Calculated properties

With BLYP, we obtain for Ti₃WCu₂ [P4/mmm] an electronic DOS in a window of about ±0.2 eV centered on the Fermi energy of 1.261 states/eV per atom. Calculations on Li3AgY4Se8 [P-3m1] with PET-OMAD-S (machine-learned potential) (remark: without LO-TO splitting) yield a highest phonon wavenumber at q = 0 (without LO–TO splitting) of 327 1/cm. Calculations on Zr₄N₄AtI₃ [Amm2] with SOGGA (remark: doubtful: it includes the strain energy of another functional's geometry) yield a relative energy vs. Fmm2 ordering of 0.473 meV per atom. Calculations on γ-MnO₂ [C2/m] with PBEsol (remark: not the ground state) yield a bulk modulus of 165 GPa. Measurements on MnO2 (pyrolusite, P42/mnm) find a bulk modulus of 260 GPa (isothermal).